1. sigma-5 (310)[001] symmetric tilt grain boundary in fcc Rh with H impurity, substitutional at a Rh site 1.3 Å from the GB plane, one solute per 0.91 nm²: DFT-r2SCAN (remark: this method missed its lab check; the solute relaxes over 1 Å off that site) segregation energy from an interstitial site in bulk Rh (negative if bound) 0.79 eV
2. O dopant at the coincident-lattice interphase boundary between Rh(111) and body-centred cubic Ta(110), interfacial solute density of one atom per 0.75 nm², 6:5 surface cells in coincidence at 19.5°, tantalum layer strained by -0.4% and -2.4%: DFT-PBEsol (remark: not checked against measurements; an idealized interface, with no sites tried inside the Ta) segregation energy from an interstitial site in bulk Rh (negative if bound) (most stable site) -4.72 eV
3. H at the Rh(111)/TiN(001) coincidence interface, lowest-energy interstitial site, 1 solute per 1.00 nm², 16:11 surface-cell coincidence, twist 4.3°, TiN strain 2.4% and -0.8%: DFT-r2SCAN (remark: not checked against measurements; an idealized interface, with no sites tried inside the TiN) segregation energy from an interstitial site in bulk Rh (negative if bound) -0.24 eV
4. H segregant at the Ta-terminated Rh(111)/WC-type TaN(0001) coincidence interface, lowest-energy interstitial site, 1 solute per 1.00 nm², 16:13 surface-cell coincidence, twist 13.9°, TaN strain 1.5% and 1.5%: DFT-r2SCAN (remark: not checked against measurements; an idealized interface, with no sites tried inside the TaN) segregation energy from an interstitial site in bulk Rh (negative if bound) -0.49 eV
5. N at the Rh(111)/β-Si3N4(0001) coincidence interface, 1 solute per 1.56 nm², 25:3 surface unit cell match, twist angle 30°, Si3N4 strain 2% and 2%: DFT-r2SCAN (remark: not checked against measurements; an idealized interface, with no sites tried inside the Si3N4) segregation energy from an interstitial site in bulk Rh (negative if bound) (most stable site) -1.44 eV
6. H at the CSL interface of Rh(111) with two graphene layers, most stable interstitial site, one solute atom per 0.81 nm², matched at 13:16 surface cells, rotated by 13.9°, graphene strained by -1.6% and -1.6%: r2SCAN+rVV10 (remark: not checked against measurements; an idealized interface, with no sites tried inside the graphene) segregation energy from an interstitial site in bulk Rh (negative if bound) -0.78 eV
7. N at the coincidence interface of Rh(111) with Si-terminated 3C-SiC(111), one solute atom per 0.75 nm², matched at 4:3 surface cells, rotated by 30°, SiC strained by 0.7% and 0.7%: DFT-PBEsol (remark: not checked against measurements; an idealized interface, with no sites tried inside the SiC) segregation energy from an interstitial site in bulk Rh (negative if bound) (most stable site) -0.85 eV